## amorphous HfO2 with 6.7 OH per nm², after replacing 3.3 OH per nm² by F, 1.20 nm² cell
HSE06//r2SCAN+rVV10 results
remark: a rebuilt layer, which a real surface needn't reach; one patch of a glass that a learned potential made
modification-induced vacuum level shift, measured against the potential deep inside the slab: 1.21 eV